Computed values

r²SCAN run on ZnWSe4 [#30] (remark: doubtful: it includes the strain energy of another functional's geometry) finished: configurational energy (P2/c ordering taken as zero) = 29.96 meV atom⁻¹
PBEsol run on Sn3GeTe4 [Cmmm] finished: configurational energy (P2/c ordering taken as zero) = -0.377 meV atom⁻¹
r²SCAN run on indium orthotantalate (InTaO4) [#18] finished: configurational energy (P2/c ordering taken as zero) = 72.53 meV atom⁻¹
r²SCAN run on ordered NbAl0.5Ga0.5 [#22] (remark: doubtful) finished: configurational energy (P2/c ordering taken as zero) = -10.64 meV atom⁻¹